DFT results

Calculations on MnTaAsO2 (Cmcm, No. 63) with DFT-r2SCAN yield a theoretical electronic band gap of 0.00 eV.
Calculations on Co9Ga8Ge2 (R-3m, No. 166) (ISPIN = 1) with DFT-r2SCAN yield an average volume per atom of 12.0 Å³ per atom.
With DFT-r2SCAN, we obtain for CoNiBe4 (P4/mmm, No. 123) a B_0 of 173 GPa.
Calculations on RbScSe2 (R-3m, No. 166) with DFT-PBE yield an E_form of -1.59 eV/atom.
With DFT-r2SCAN, we obtain for NaCo3Ru4O12 (Im-3, No. 204) a calculated density of 6.55 g/cm3, a formation energy with respect to competing phases of 47 meV per atom, an E_coh per atom of 4.97 eV/atom and a D(E_F) of 0.20 per eV per atom.
With DFT-PBE, we obtain for IrCuB (Fdd2, No. 43) a shear modulus μ of 68 GPa and a Young's modulus of elasticity of 183 GPa.
Calculations on W3FeB3 (Cmcm, No. 63) with DFT-r2SCAN yield a magnetic moment of 0.22 μ_B/atom.
With DFT-HSE06, we obtain for NaLiSO4 (lithium sodium sulfate) (I-4, No. 82) an E_form of -1.92 eV/atom.
Calculations on GdI2 (gadolinium diiodide) (P2/c, No. 13) with r2SCAN+rVV10 yield an E_form of -1.44 eV/atom.
Calculations on Rb2MgCrF6 (P4/mmm, No. 123) with DFT-HSE06 yield a largest local moment of 3.20 Bohr magnetons, a saturation magnetisation μ_0M_s of 0.00 T and an energy change from FM to the most stable non-FM ordering of -6 meV per magnetic atom.
With DFT-r2SCAN, we obtain for CsGaH4 (F-43m, No. 216) a theoretical E_g (direct) of 5.18 eV.
Calculations on NaNiMoF6 (P-31c, No. 163) with r2SCAN+U yield an E_form of -2.68 eV/atom.
Calculations on SrCoO2 (Cmcm, No. 63) (element: Co) with PBEsol+U+V (U and V by linear response) yield a largest atomic magnetic moment from PBEsol+U+V of 2.42 Bohr magnetons.
Calculations on NaBaNbTcO6 (F-43m, No. 216) with DFT-r2SCAN yield an average volume per atom of 12.7 Å³ per atom.
With DFT-r2SCAN, we obtain for Ni4GaGe (Pmc21, No. 26) an average volume per atom of 11.4 Å³ per atom.
With DFT-PBE, we obtain for Ce3InH (Pm-3m) a magnetic moment of 0.77 μ_B/atom.